Q: What does DD-RSH-CAM give for gadolinium on the tellurium site in paratellurite (TeO2)?
A: The r_min(Gd–O), charge state q = +3 is 2.24 Å, the displacement of Gd from the lattice site in charge state +3 is 1.01 Å, the r_min(Gd–O), charge state q = +2 is 2.27 Å, the displacement of Gd from the lattice site in charge state +2 is 0.94 Å, the r_min(Gd–O), charge state q = +1 is 2.24 Å and the displacement of Gd from the lattice site in charge state +1 is 0.67 Å.